DFT results

At the BLYP level, a (111) slab of cadmium oxide in Pm-3n, cubic (5.4 Å thick) shows a calculated smallest direct gap of 1.250 eV. As measured, CdO (Fm-3m) has a smallest direct gap of 2.26 eV (polycrystal, optical, degenerate n-type, annealed at 900 C, Burstein shifted, photocurrent spectroscopy).